Q: What does RPBE give for C on Ge's site next to Si on Ge's site in diamond-cubic Ge [Fd-3m] (at the measured lattice, charge 0, C3v symmetry)?
A: The length of the Si–C bond at the defect center in a supercell of 64 lattice sites with single-k-point sampling is 1.979 angstrom.